Simulation summary

According to RPBE, Sc at the (11-21)[1-100] symmetric tilt grain boundary in hcp Ru (1.19 solute atoms per nm²) (remark: the same calculation in r2SCAN missed its lab check) has a most negative segregation energy among the sites, from the most stable site in bulk Ru (negative = attractive) of -0.54 eV.